First-principles data

Formula; Symmetry; System; Method; Result
ordered Hf0.75Zr0.25Se2; No. 12; 2D sheet, 1 layer; PET-OMat-S+D3(BJ) (machine-learned potential); E_form -1.23 eV per atom
ordered Sn0.2Si0.8C; No. 160; -; PET-OMat-S (machine-learned potential); K0 179 GPa
cubic CdF2; -; neutral F_i defect, 24-atom cell; GGA-PBE; maximum displacement of a host atom from its unrelaxed position 0.097 Å
ordered Ge0.75Si0.25(11-20) surface; No. 156; 12.0 Å film, hydrogen-capped; HSE06; electron affinity 3.31 eV
MnFe; No. 221; neutral Fe_Mn defect, 32-atom cell; LDA; "average outward breathing displacement of the defect's nearest neighbours -0.003 Å; maximum displacement of a host atom from its unrelaxed position 0.010 Å"
TaNiB2; -; (001) film, about 8 Å thick, with Fe for the outermost Ni; GGA-PBEsol; workfunction 4.81 eV
KAlF4; No. 119; Pb_K defect, 1 in 8; GGA-PBE; "net μ_spin per cell 1 μ_B; largest on-site spin moment 0.300 μ_B"
TaPO5; No. 15; Sn_P defect, 1 in 4; r²SCAN; "net μ_spin per cell 0.999 μ_B; largest on-site spin moment 0.695 μ_B"
BaZn2As2(010) surface; No. 62; 8.4 Å film; revPBE+D3(BJ); ionization energy 3.63 eV
ordered In0.25Ga0.75Te; No. 97; -; LDA; calculated E_gap 0.00 eV
Sc2VN3; No. 164; Ti_V defect, 1 in 4; LDA; density of electronic states g(E) within roughly 0.4 eV on either side of the Fermi level 0.319 states/eV per atom
Hf4C3N; Pm-3m; -; r²SCAN; atomic volume 12.2 A^3/atom